PBEsol+D3(BJ) predicts that MgCdHgTe3 in P3m1 has a wavenumber of the lowest-lying optical phonon at the Brillouin zone centre (negative if imaginary) of 20.00 cm^-1.